First-principles data

hydroxylated α-quartz SiO2(10-10) with 7.6 vicinal silanol groups per nm², O atom (bonded to O and Si of the surface) of reacted atomic O (turned into HO2 (with OH from the slab, on Si)), areal coverage of 0.76 per square nanometer by r2SCAN+rVV10 (remark: other products may be lower) -> O–O bond distance to the substrate surface 1.46 Å, oxygen–silicon bond distance to the surface 1.65 Å, height above the topmost non-hydrogen atom of the adsorbate-free surface 0.0 Å
cubic O3Y2 in Ia-3, Ge at the Y position neighboring interstitial O, C1-symmetric defect with net charge +1 by RPBE at r2SCAN's lattice -> bond length r(O–O) in the defect center 1.485 Å